Calculated properties

orthorhombic NiAg2GeSe4 (Pmn21) by SevenNet-0 (machine-learned potential) → wavenumber of the lowest-lying optical phonon at the Brillouin zone centre (negative if imaginary) 25.05 1/cm
trigonal Fe5Si (P-3m1), (0001) in-plane biaxial strain of +1% by WC → electronic density of states near the Fermi level (within about 0.2 eV) 0.739 states/eV per atom, DOS spin polarization near EF -23.61 %, maximum local spin moment 2.378 Bohr magnetons, E_strain 2.930 meV per atom, average in-plane stress (σxx + σyy)/2 (tensile > 0) 4.570 GPa
monoclinic Au2LuYBa2Te6 (C2/m) by PET-OMat-S (machine-learned potential) → Voigt–Reuss–Hill shear modulus 13.50 GPa, Hill Young's modulus EH 35.74 GPa, Voigt-Reuss-Hill Poisson ratio ν_VRH 0.324, longitudinal wave speed cL in a polycrystal 2.676 km s⁻¹, polycrystalline transverse sound velocity 1.367 km s⁻¹, θD from elastic constants 142.8 K
W3AlN4 (Fmm2) by SevenNet-l3i5 (machine-learned potential) (remark: without LO-TO splitting) → top zone-centre optical mode 529 1/cm